1. hexagonal lanthanum oxide (P-3m1), N–vacancy complex (N_O–V_O), defect charge 0, electron spin 1/2, sites O (CN 6, ⟨O–La⟩ = 2.73 Å) and O (CN 4, ⟨O–La⟩ = 2.39 Å), point symmetry close to Cs: hybrid DFT (HSE06) spin population summed over all La atoms 0.74 electrons, spin population summed over all N atoms 0.03 electrons, spin population summed over all O atoms 0.23 electrons